DFT results

r2SCAN meta-GGA predicts that Sr2ZnCd3Al2Si2 (C2) (remark: without LO-TO splitting) has a highest phonon wavenumber at q = 0 (without LO–TO splitting) of 382 cm-1.
HSE06+D3(BJ) gives As4Se3 (R-3m) (at 1.5 GPa) a computed E_gap of 0.00 eV.
r2SCAN+rVV10 gives Ta5Cr (C2/m) (uniaxial strain ∥ [001]: -1%) a density of states N(E) averaged over approximately EF ± 0.2 eV of 1.137 states/eV per atom, a ΔE vs. the undeformed cell of 1.032 meV/atom and a σ (uniaxial, tension positive) of -1.893 GPa.
HISS predicts that Hf2RhAu3 (P4mm) (uniaxial strain ∥ [110]: +1%) has a density of states N(E) averaged over approximately EF ± 0.2 eV of 0.323 states/eV per atom, a ΔE vs. the undeformed cell of 1.535 meV/atom and a σ (uniaxial, tension positive) of 2.732 GPa.
r2SCAN+D3(BJ)-ATM predicts that Cs2KRbTe2 (P-4m2) has a volume per atom of 53.8 Å³ per atom.
BLYP predicts that V6Mn4CoPd (I4/mmm) (remark: doubtful) has a computed E_gap of 0.00 eV.
HSE06+D3 predicts that LaPtI (P-3m1) ((0001) biaxial strain, ε = +1.5%) has a computed E_gap of 1.28 eV.
PET-OMat-S (machine-learned potential) predicts that NbSi4C5 (P3m1) has a lowest q = 0 optical phonon frequency ν_opt (minus sign if imaginary) of 85.99 cm-1.
DFT (PBEsol) predicts that AuIn2 (I4/mcm) (remark: without LO-TO splitting) has a highest phonon wavenumber at q = 0 (without LO–TO splitting) of 153 cm-1.
BLYP predicts that ZrMo2SiC4 (P3m1) has a density of states N(E) averaged over approximately EF ± 0.2 eV of 0.332 states/eV per atom.
HSE06 hybrid DFT predicts that HfTaNbC2 (Imm2) ((001) biaxial strain, ε = +2%) has a density of states N(E) averaged over approximately EF ± 0.2 eV of 0.259 states/eV per atom, a ΔE vs. the undeformed cell of 18.61 meV/atom and a mean in-plane stress σ∥ (positive = tensile) of 10.15 GPa.
LDA (VWN) gives TiZn2 (P-3m1) a density of states N(E) averaged over approximately EF ± 0.2 eV of 0.616 states/eV per atom.